Computed values

r2SCAN run on normal near-interface Si-Si bond with N introduced at the site in model 3 of the SiO2/Si(001) stack, 1.6 Å into the Si from interface 1 (remark: one site in one model; one charge is only metastable; the defect moves or rebonds away from this site; its rebonding leaves an atom further out short of a bond; the same calculation in HSE06 missed its lab check) finished: +1/0 trap level above the silicon valence band edge = 0.93 eV